Computed values

At the PBEsol ΔSCF on r2SCAN+rVV10 geometries level, a surface O atom (bonded to H and Si, and to Mg of the adsorbate; level with the adsorbate-free surface's top heavy atom) beside the adsorbed product of the step O-H* + MgCp2 → O-Mg(C5H5)* + CpH on (101)-oriented α-cristobalite SiO2 with a single-silanol surface concentration of 4.9 × 10¹⁴ cm⁻² (coverage 0.61 per nm²) (remark: its lab check passed, but had no case like this; the product may have lower forms) shows an O 1s binding energy (referenced to the vacuum level of the adsorbate-free surface, calibrated to one measured line) of 539.59 eV and a ΔEB(O 1s) relative to the substrate line of 1.65 eV.